We ran LDA on Pb3Sn2S7 (space group I4/mmm) (remark: doubtful: it includes the strain energy of another functional's geometry) and found that its heat of formation is -0.4 eV atom⁻¹.
When monoclinic ZrTi3Si3Ge (space group Pm) is calculated with optB86b-vdW (remark: doubtful: it includes the strain energy of another functional's geometry), the heat of formation is -0.7 eV atom⁻¹.
When orthorhombic ZrSi2O6 (space group C222) is calculated with PBEsol (remark: doubtful: it includes the strain energy of another functional's geometry), the heat of formation is -2.9 eV atom⁻¹.
We ran PBE+D3(BJ) on monoclinic ordered ZnS0.25Se0.75 (space group Cc) (remark: doubtful: it includes the strain energy of another functional's geometry) and found that its heat of formation is -0.7 eV atom⁻¹.
When monoclinic In7BP6As2 (space group Pm) is calculated with PBE, the heat of formation is -0.2 eV atom⁻¹.
We ran PBEsol on Ti2VMn2Zn3 (space group Amm2) (remark: doubtful) and found that its heat of formation is -0.1 eV atom⁻¹.
When monoclinic NbW2GeSi5 (space group Cm) is calculated with PBE (remark: doubtful: it includes the strain energy of another functional's geometry), the heat of formation is -0.3 eV atom⁻¹.
When Cd2Zn3S4Se (space group R3m) is calculated with PET-OMAD-S (machine-learned potential), the heat of formation is -0.7 eV atom⁻¹.
When Lu3Sc5Te (space group P-62m) is calculated with r2SCAN, the heat of formation is -0.3 eV atom⁻¹.
We ran LDA on CuPt-ordered AlGaAs2 (space group R3m) and found that its heat of formation is -0.4 eV atom⁻¹.
We ran LDA on tetragonal Ti2SiO2 (space group I-4m2) and found that its heat of formation is -1.7 eV atom⁻¹.
When tetragonal GeP2Te4 (space group I-4m2) is calculated with PBE (remark: doubtful: it includes the strain energy of another functional's geometry), the heat of formation is 0.2 eV atom⁻¹.
We ran PBEsol on hexagonal Fe2SbTe (space group P-6m2) and found that its heat of formation is 0.0 eV atom⁻¹.
We ran r2SCAN on cubic CoGe (space group Pm-3m) and found that its heat of formation is 0.1 eV atom⁻¹.
We ran PBE on rhombohedral InAlO3 (space group R32) (R32 ordering, 88% unlike pairs) and found that its heat of formation is -2.1 eV atom⁻¹.
When cubic Sr2NbSnO6 (space group Fm-3m) is calculated with LDA (remark: doubtful: it includes the strain energy of another functional's geometry), the heat of formation is -2.9 eV atom⁻¹.
We ran PBE on orthorhombic PbCd2S3 (space group Cmmm) (remark: doubtful: it includes the strain energy of another functional's geometry) and found that its heat of formation is -0.3 eV atom⁻¹.
We ran PBE on ZrGa8 (space group I4/mmm) and found that its heat of formation is -0.1 eV atom⁻¹.
When ScLuTa2O8 (space group P2) is calculated with PBE, the heat of formation is -3.2 eV atom⁻¹.
We ran MACE-MPA-0 (machine-learned potential) on trigonal MoTiS2Se2 (space group P3m1) (remark: doubtful: it includes the strain energy of another functional's geometry) and found that its heat of formation is -0.9 eV atom⁻¹.
When GeSi5 (space group P3m1) is calculated with SevenNet-0 (machine-learned potential), the heat of formation is 0.0 eV atom⁻¹.
We ran PBE on tetragonal HfNbO4 (space group P-4m2) (remark: doubtful: it includes the strain energy of another functional's geometry) and found that its heat of formation is -2.8 eV atom⁻¹.
We ran LDA on orthorhombic WMoSTe3 (space group Imm2) and found that its heat of formation is -0.3 eV atom⁻¹.
When MgMnTe2 (space group P-4m2) is calculated with PBE, the heat of formation is -0.5 eV atom⁻¹.